{"formula": "orthorhombic CuTe(001)/β-BeO2H2(101) interface", "xc": "r²SCAN+rVV10", "remark": "this method failed a lab check: work of separation", "work of separation [J/m²]": 0.241}
{"formula": "hexagonal Zn(0001)/monoclinic Sb2AsS2(20-1) interface", "xc": "r²SCAN+rVV10", "remark": "this method failed a lab check: work of separation", "work of separation [J/m²]": 0.587}